First-principles data

tetragonal In2GaAlN4 (I-4), neutral Al-on-In antisite (AlIn) (site 2 of 2), 32-atom cell, μi = μi(pure element)
functional: DFT-PBEsol
energy of formation: -2.51 eV

In4Ga2Se5S, neutral Ga-on-In antisite (site 2 of 4) in a sheet, 36-atom cell, from the pure elements
functional: DFT-PBE
remark: doubtful: it includes the strain energy of another functional's geometry
energy of formation: -0.20 eV